First-principles data

Task: estimate the r²SCAN result for Tl3Sc5O12 in R3, rhombohedral.
Answer: ΔHf -2.7 eV per atom